Simulation summary

Compound & System & Functional & Remark & Result \\
\hline
SiH2Cl2 adsorbed on AlN(0001), with NH2 on three in four of the top Al atoms and NH3 on the rest & coverage 1.00 per nm², intact & RPBE-D3//r2SCAN+rVV10 & not checked against measurements; the slab has an unscreened polarization field & adsorption energy (negative if bound) -0.35 eV \\
HfCl$_4$ adsorbed on α-cristobalite SiO$_2$(101) with 4.9 OCH$_3$ per nm² & molecular adsorbate, areal density 0.61 nm⁻² & CCSD(T)-corrected RPA+rSE//r2SCAN+rVV10 & not checked against measurements; distant slab atoms move, so it may depend on the cell's size & adsorption energy (negative if bound) -1.10 eV \\
H2O2 adsorbed on fluorinated monoclinic ZrO2(-111), with 18.0 F per nm² & coverage 0.75 per nm², intact & HSE06-D3//r2SCAN+rVV10 & not checked against measurements; the surface is metastable, as it has a lower form; a bond of the surface opens & adsorption energy (negative if bound) -0.98 eV \\
SiH3(NMe2) adsorbed on Si(100)-(2×1), with one F on each dimer atom & coverage 0.85 per nm², intact & HSE06-D3//r2SCAN+rVV10 & not checked against measurements; at best metastable, as a reacted form is lower in r2SCAN+rVV10 & adsorption energy (negative if bound) -0.50 eV \\
SiCl$_2$ adsorbed on the (0001) face of β-Si$_3$N$_4$ carrying 6.0 × 10¹⁴ cm⁻² NH$_2$ and 6.0 × 10¹⁴ cm⁻² NH & molecular adsorbate, areal density 0.67 nm⁻² & ωB97M-V//r2SCAN+rVV10 & not checked against measurements; at best metastable, as a reacted form is lower in r2SCAN+rVV10 & adsorption energy (negative if bound) -1.59 eV \\
SiCl3CH3 adsorbed on Ru(0001) & - & r2SCAN+rVV10//rev-vdW-DF2 & the same calculation in rev-vdW-DF2 missed its lab check & adsorption energy E$_{ads}$ (negative = bound) -0.88 eV; E$_f$ (vs. CH$_4$(g), SiH$_4$(g), HCl(g), H$_2$(g)) -3.37 eV \\
SiMe4 adsorbed on hydroxylated rutile SnO2(110), with 4.7 terminal OH and 4.7 bridging OH per nm² & molecular adsorbate, areal density 0.78 nm⁻² & ωB97M-V//r2SCAN+rVV10 & not checked against measurements; depends on the slab's thickness & adsorption energy (negative if bound) -0.45 eV \\
Zr(OMe)4 adsorbed on hydroxylated α-Al2O3(0001), with 15.3 bridging OH per nm² & molecular adsorbate, areal density 0.73 nm⁻² & rev-vdW-DF2//r2SCAN+rVV10 & not checked against measurements; counts from the monomer, though the vapour can be largely dimers & adsorption energy (negative if bound) -1.63 eV \\
InCp adsorbed on bare bixbyite In2O3(111) & molecular adsorbate, areal density 0.56 nm⁻² & rev-vdW-DF2//r2SCAN+rVV10 & not checked against measurements; partly dissociated, with a bond stretched by over 18%; electrons probably enter the slab's conduction band, so it's sensitive to the cell and method; a lower structure may have been missed & adsorption energy (negative if bound) -1.36 eV \\
Al(CH$_3$)$_3$ on Al/Ir-terminated IrAl(110) & - & rev-vdW-DF2 & this method missed its lab check; a bond is so stretched that an adsorbate may be little more than its pieces; some starts fell apart, so it may be short-lived & adsorption energy E$_{ads}$ (negative = bound) -1.81 eV; reaction energy of formation from solid aluminum, gaseous CH$_4$ and gaseous H$_2$ 0.20 eV \\
pyridine adsorbed on amorphous HfO2 with 6.7 F per nm² & molecular adsorbate, areal density 0.84 nm⁻² & RPA+rSE@PBEsol//r2SCAN+rVV10 & not checked against measurements; one small patch, and a learned potential made the glass; the surface is metastable, as it has a lower form & adsorption energy (negative if bound) -1.70 eV \\
SiMe3Cl adsorbed on Si0.5Ge0.5(100)-(2×1), with one Cl on each dimer atom & molecular adsorbate, areal density 0.82 nm⁻² & HSE06-D3//r2SCAN+rVV10 & not checked against measurements; one random arrangement of the alloy & adsorption energy (negative if bound) -0.36 eV \\
SiMe3Cl adsorbed on bare rutile TiO2(110) & molecular adsorbate, areal density 0.87 nm⁻² & ωB97M-V//r2SCAN+rVV10 & not checked against measurements; depends on the slab's thickness; at best metastable, as a reacted form is lower in r2SCAN+rVV10 & adsorption energy (negative if bound) -1.00 eV \\
surface-bound CoF$_2$ on silicon-terminated CoSi$_2$(111) & - & RPBE//rev-vdW-DF2 & the same calculation in rev-vdW-DF2 missed its lab check; some starts fell apart, so it may be short-lived & adsorption energy E$_{ads}$ (negative = bound) -2.16 eV; reaction energy of formation from solid cobalt, gaseous HF and gaseous H$_2$ -0.27 eV \\
adsorbed TiCl$_4$ on clean InP(110) & molecular adsorbate, areal density 0.68 nm⁻² & RPA@PBEsol//r2SCAN+rVV10 & not checked against measurements & adsorption energy (negative if bound) -1.14 eV \\
CO$_2$ on CH-precovered Ir(111) (3.9 CH/nm²) & surface cell area 1.03 nm² & RPBE//rev-vdW-DF2 & the same calculation in rev-vdW-DF2 missed its lab check on clean surfaces & adsorption energy E$_{ads}$ (negative = bound) 0.08 eV; shift in adsorption energy vs. the clean surface (positive if weaker) -0.03 eV \\
H$_2$S at the OH-terminated 4H-SiC(0001) surface, one OH per topmost Si & molecular adsorbate, areal density 1.02 nm⁻² & RPA+rSE@PBEsol//r2SCAN+rVV10 & not checked against measurements; an idealized termination & adsorption energy (negative if bound) -0.20 eV \\
surface-bound SiCl$_3$F on silicon-terminated Mo$_5$Si$_3$(110) & - & r2SCAN+rVV10//rev-vdW-DF2 & the same calculation in rev-vdW-DF2 missed its lab check & adsorption energy E$_{ads}$ (negative = bound) -0.41 eV; E$_f$ (vs. HF(g), SiH$_4$(g), HCl(g), H$_2$(g)) -4.27 eV \\
adsorbed NH$_3$ on clean GaP(110) & molecular adsorbate, areal density 0.80 nm⁻² & r2SCAN+rVV10 & this method missed its lab check & adsorption energy (negative if bound) -1.47 eV \\
C$_2$H$_2$ adsorbed on the Mo(111) surface & - & optB88-vdW//rev-vdW-DF2 & the same calculation in rev-vdW-DF2 missed its lab check & adsorption energy E$_{ads}$ (negative = bound) -3.23 eV; E$_f$ (vs. CH$_4$(g), H$_2$(g)) 1.20 eV \\
pyridine adsorbed on bare cubic TaN(100), distorted & coverage 0.65 per nm², intact & vdW-DF2 & the same calculation in r2SCAN+rVV10 missed its lab check; the thin slab distorts; the surface is metastable, as it has a lower form & adsorption energy (negative if bound) -1.35 eV \\
RuCp2 adsorbed on bare GaN(10-10) & molecular adsorbate, areal density 1.01 nm⁻² & r2SCAN+rVV10 & not checked against measurements; partly dissociated, with a bond stretched by over 18% & adsorption energy (negative if bound) -1.70 eV \\
thiophene adsorbed on bare Cu2O(111) & coverage 0.81 per nm², intact & rev-vdW-DF2//r2SCAN+rVV10 & not checked against measurements & adsorption energy (negative if bound) -1.15 eV \\
SiH2I2 adsorbed on Si-terminated MnP-type RhSi(011) (axes b < a < c) & - & r2SCAN+rVV10//rev-vdW-DF2 & the same calculation in rev-vdW-DF2 missed its lab check; some starts fell apart, so it may be short-lived & adsorption energy E$_{ads}$ (negative = bound) -0.83 eV; E$_{form}$ (ref. HI(g), SiH$_4$(g), H$_2$(g)) -2.23 eV \\
surface-bound HCHO on silicon-terminated TaSi$_2$(10-12) & - & r2SCAN+rVV10//rev-vdW-DF2 & the same calculation in rev-vdW-DF2 missed its lab check; the surface itself rearranges & adsorption energy E$_{ads}$ (negative = bound) -2.19 eV; E$_{form}$ (ref. CH$_4$(g), H$_2$O(g), H$_2$(g)) 0.42 eV \\
adsorbed SiCl$_2$I$_2$ on Si-terminated tetragonal MoSi$_2$(112) & - & optB88-vdW//rev-vdW-DF2 & the same calculation in rev-vdW-DF2 missed its lab check; an adsorbate has partly split & adsorption energy E$_{ads}$ (negative = bound) -1.07 eV; E$_f$ (vs. HCl(g), SiH$_4$(g), HI(g), H$_2$(g)) -4.02 eV \\
HNMe2 adsorbed on bare bixbyite Y2O3(111) & molecular adsorbate, areal density 0.52 nm⁻² & r2SCAN+rVV10 & - & adsorption energy (negative if bound) -1.25 eV \\
Ni(dmap)2 adsorbed on Al/Ni-terminated NiAl(110) & dmap: 1-dimethylamino-2-propoxide & rev-vdW-DF2 & this method missed its lab check & adsorption energy E$_{ads}$ (negative = bound) -2.03 eV; formation energy relative to Ni(s), CH$_4$(g), H$_2$O(g), NH$_3$(g) and H$_2$(g) 7.79 eV \\
acetic acid adsorbed on a free sheet of graphene & coverage 0.77 per nm², intact & RPBE-D3//r2SCAN+rVV10 & - & adsorption energy (negative if bound) -0.28 eV \\
N2 adsorbed on Rh(111) precovered with 9.9 O per nm² & 1.01 nm² cell & RPBE//rev-vdW-DF2 & the same calculation in rev-vdW-DF2 missed its lab check on clean surfaces; the search may have missed a lower arrangement of the layer & adsorption energy E$_{ads}$ (negative = bound) 0.06 eV \\
adsorbed SnCl$_4$ on clean TiN(100) & molecular adsorbate, areal density 0.86 nm⁻² & rev-vdW-DF2 & the same calculation in r2SCAN+rVV10 missed its lab check & adsorption energy (negative if bound) -4.91 eV \\
Ni(EtCp)2 adsorbed on bare Cu(111) & coverage 0.67 per nm², intact & rev-vdW-DF2 & the same calculation in r2SCAN+rVV10 missed its lab check; at best metastable, as a reacted form is lower in r2SCAN+rVV10 & adsorption energy (negative if bound) -1.16 eV \\